DFT results

With DFT-PBEsol, we obtain for Al2PtIr in P4/mmm, #123 (+3% (001) biaxial strain) (remark: doubtful) a mean Fermi velocity ⟨v_F⟩ of 7.071 10⁵ m/s.
Calculations on As2Sb2S3Te3 in Cm, #8 with LAK (remark: doubtful: it includes the strain energy of another functional's geometry) yield a ΔH_f of 0.07 eV per atom.
With PET-OMat-S (machine-learned potential), we obtain for La2Pb in P63/mmc a ΔH_f of -0.50 eV per atom.
Calculations on CoNiSi2As2 in R3m with DFT (LDA) yield a ΔH_f of -0.18 eV per atom.
Calculations on Bi2AgS3Br in P2_1/m, #11 (uniaxial ε_[100] = +2.4%, ε_⊥ = 0) with DFT-HSE06 (remark: doubtful: the step to a band edge, which was taken from another method's bands, may not hold here) yield a calculated band-gap energy of 1.36 eV.
Calculations on Se in R-3, #148 with rev-vdW-DF2 yield a K_0 of 16 GPa. As measured, Se (phase not stated) has a bulk modulus of 9.1 GPa (measurement temperature between 1 and 300 K).
Calculations on ordered HfS1.75Se0.25 in P3m1, #156 with r2SCAN+D3(BJ) yield a ΔH_f of -1.85 eV per atom.
Calculations on Ti2NbVO8 in Pmmm with DFT-PBE yield a unit-cell edge length a of 2.980 Å, a cell length b of 6.605 Å, a c lattice constant of 6.646 Å, a crystallographic density D_x of 4.666 g/cc and an average nearest-neighbor distance of 1.981 Å.
Calculations on Ni2Co4Hf3Si6 in Fmmm, #69 with DFT-r2SCAN (remark: doubtful: it includes the strain energy of another functional's geometry) yield an energy relative to the F222 ordering of -11.52 meV atom⁻¹.
Calculations on Cr4InAuSe8 in F-43m, #216 with revPBE yield a net magnetic moment μ of 0.86 Bohr magnetons per atom.
With PET-OMat-S (machine-learned potential), we obtain for HgCdMg4O6 in P2/m, #10 a lowest optical phonon frequency at Γ (imaginary shown as negative) of 56.70 1/cm.
Calculations on ordered In0.5Al0.5Sb in R3m, #160 (fixed GaAlSb2 cell) with DFT-PBE yield a C33 of 108.1 GPa, a C44 of 20.78 GPa, a Poisson's ratio from the Hill-averaged bulk and shear moduli of 0.337, a polycrystalline longitudinal elastic wave velocity v_l of 4.268 km s⁻¹, a polycrystalline shear wave velocity of 2.116 km s⁻¹ and an elastic-constant Debye temperature T_D of 227.3 K.
Calculations on CuInO in C2/c, #15 with DFT-r2SCAN yield a DOS within ~0.4 eV of E_F of 0.173 states/eV per atom.
With DFT-PBEsol, we obtain for HfZrTi2S8 in Pm (-3.6% biaxial strain in the (001) plane) a strain energy per atom of 21.90 meV atom⁻¹ and an average in-plane normal stress (+ tensile, − compressive) of -5.371 GPa.
With RPBE, we obtain for TiNaSSe in Pmm2, #25 (+3% (001) biaxial strain) a calculated band-gap energy of 0.00 eV.
Calculations on Li2NbBiO6 in R-3 (+0.75% biaxial strain in the (0001) plane) with DFT-PBE (remark: without LO-TO splitting) yield a maximum zone-center phonon frequency (no LO-TO splitting) of 715 1/cm.
With DFT-r2SCAN, we obtain for rutile FeF2 in P42/mnm (+1% uniaxial strain along [001]) a highest spin moment of any atom of 3.685 μB, a strain energy per atom of 0.377 meV atom⁻¹ and a tension-positive uniaxial stress of 1.095 GPa. In experiments on unstrained FeF2 (P42/mnm), the ordered moment is 4 μB (for Fe, 23 K).
With GFN1-xTB (tight binding), we obtain for Ga5BAs6 in P3m1, #156 a volume per atom of 22.2 Å^3/atom.
Calculations on half-Heusler BiCoZr (uniaxial strain ε = -1% along [001]) with MACE-MPA-0 (machine-learned potential) yield a lowest optical phonon frequency at Γ (imaginary shown as negative) of 181.6 1/cm.
With vdW-DF-cx, we obtain for CuLuF2Cl2 in P4mm, #99 (remark: doubtful) a hole effective mass (harmonic mean over directions) of 0.942 m_0.
With PBEsol0, we obtain for Zn2CaP2 in P-3m1, #164 (+2% (0001) biaxial strain) a calculated smallest direct gap of 2.003 eV.
With PBEsol+U, we obtain for MgCoF4 in Cmmm a highest spin moment of any atom of 2.789 μB.
With DFT-PBEsol, we obtain for WSnLi2Se6 in R3, #146 (fixed Li2SnWS6 cell) an average nearest-neighbor distance of 2.470 Å and a first-shell ⟨d⟩ at the Se site of 2.536 Å.
With MACE-MPA-0 (machine-learned potential), we obtain for Sn3Mg2O5 in I-4m2, #119 (remark: without LO-TO splitting) a maximum zone-center phonon frequency (no LO-TO splitting) of 543 1/cm.